Simulation summary

1. (101) surface of α-cristobalite SiO2 with 4.9 Q³ silanols/nm², band of the bend of OH bonded to Si (mixed with the Si-O stretch of OH bonded to Si; motion of the slab's own bonds; 5 modes per cell) at the reacting site after the step O-SiMe3* + Si2Cl6 → O-Si(SiCl3)Cl2* + SiMe3Cl (earlier: SiMe3(NMe2) binds at O-H and loses NMe2 as HNMe2; SiCl3 = trichlorosilyl), 1.6 nm² cell: PBEsol (remark: such values missed their lab check in r2SCAN+rVV10; the product may have lower forms) intensity-weighted band centre (harmonic) 870 cm-1